Computed values

Q: What does PET-MAD-S 1.6 (machine-learned potential) give for rhombohedral Cd₃HgS₂Se₂ in R3m (+3% equibiaxial strain in (101̄0), other strain components zero)?
A: The lowest optical phonon at the zone centre (negative if imaginary) is 23.77 cm⁻¹.

Q: What does HISS give for infinite-layer SrCuO2 in P4/mmm (+2.4% uniaxial strain along [110])?
A: The density of states within about 0.2 eV of the Fermi level is 0.138 states/eV per atom.

Q: What does DFT-HSE06 give for MgCd2Se3 in Cc?
A: The density is 4.792 g/cm³, the mean distance to the nearest neighbour is 2.605 Å, the lattice constant a is 7.443 Å, the lattice constant b is 12.89 Å, the lattice constant c is 7.450 Å and the β of the conventional cell is 109.5 °.

Q: What does optB86b-vdW give for TaRh2Cu in Fm-3m?
A: The formation energy is -0.44 eV/atom.